1. manganese aluminum oxide MnAl3O6 (R3): DFT (PBE) (remark: doubtful: it includes the strain energy of another functional's geometry) formation energy -2.6 eV atom⁻¹
2. tantalum vanadium oxide TaVO5 (Pm): DFT (PBE) shortest Ta–X distance (X in the first shell) 1.907 angstrom, maximum distance from Ta to its first-shell neighbors 2.163 angstrom
3. ordered Sr0.25Ca0.75F2 (Pm-3m), [111] axis strained by +3%, remaining dimensions unchanged: HSE06@PBE calculated E_gap 9.1 eV
4. W2Mo2S7Se (Pm), -1.6% biaxial strain in the (001) plane: PET-OMAD-S+D3(BJ) (machine-learned potential) energy difference ΔE with respect to the unstrained lattice 8.312 meV per atom, mean in-plane stress σ∥ (positive = tensile) -5.131 GPa